Simulation summary

Compound	Symmetry	Functional	Formation energy [eV per atom]
tetragonal intermetallic Sc₂NiGa	P4/mmm	PET-OMat-S (machine-learned potential)	-0.57